Within DFT-r2SCAN, Nb<sub>2</sub>Ba<sub>4</sub>O<sub>9</sub> in Imm2, No. 44 is found to have an average volume per atom of 17.3 Å³ per atom.